Simulation summary

compound; space group; system; theory; result; expt.
ordered MgGeP0.5Sb1.5; C2; -; HSEsol; theoretical minimum direct band gap 1.123 eV; -
PbGeSeO6; P312; +1.5% axial strain along [0001] at fixed cross-section; Hartree-Fock; theoretical minimum direct band gap 11.34 eV; -
C4H12Al2B12Cl12; P21/c; -; HSE06+D3; theoretical minimum direct band gap 4.510 eV; -
C7H9NO2S; P1; +1.5% equibiaxial strain in (100); revM11; theoretical minimum direct band gap 10.62 eV; -
C4H2N4S4; C2/c; under 1.5 GPa; r2SCAN+D3(BJ); theoretical minimum direct band gap 3.351 eV; -
C4H8N2O2Se; P-1; +1% biaxial strain in the (010) plane; r2SCAN+D3(BJ); theoretical minimum direct band gap 2.671 eV; -
HfNaPO5; C2/c; -; revTPSS; theoretical minimum direct band gap 4.832 eV; -
C2N4O4Te3; C2/c; uniaxial strain ε = +3% along [100]; HSE06+D3; theoretical minimum direct band gap 1.310 eV; -
In3ZnAsTe4; P1; -; r2SCANh; theoretical minimum direct band gap 1.493 eV; -
wurtzite MgTe; P63mc; shear strain of +3.6% between the [1-100] and [11-20] directions; DFT-LDA; theoretical minimum direct band gap 2.065 eV; unstrained MgTe (β, wurtzite, P63mc): band gap 3.49 eV (direct)
Ba5N2SeS; Cm; -; RS-DDH; theoretical minimum direct band gap 1.631 eV; -
Ag2SnSe3; Cmc21; -; PBE0; theoretical minimum direct band gap 1.382 eV; -
Ag3POSe3; Cm; -; HSE06 hybrid DFT; theoretical minimum direct band gap 1.783 eV; -
TaRb3S4; I-43m; -; HSE06 hybrid DFT; "theoretical minimum direct band gap 3.595 eV; hole eff. mass (directional harmonic avg.) 1.598 m_e"; -
N2SeS2O2; C2/c; -; HSE06+D3(BJ); theoretical minimum direct band gap 2.425 eV; -
SnMg2S4; I-42m; +3.6% equibiaxial strain in (100); WC; theoretical minimum direct band gap 2.328 eV; unstrained SnMg2S4 (orthorhombic, Pnma): band gap 2.05 eV (approximate)